Simulation summary

bare bixbyite In2O3(111), surface In atom (bonded to 5 O, and to O of the adsorbate; 0.9 Å below the adsorbate-free surface's top heavy atom) beside intact adsorbed acetic acid, coverage 0.56 per nm² by PBEsol ΔSCF on r2SCAN+rVV10 geometries (remark: at best metastable, as a reacted form is lower) => binding energy offset of the indium 3d5/2 photoemission peak from the substrate's own peak -0.20 eV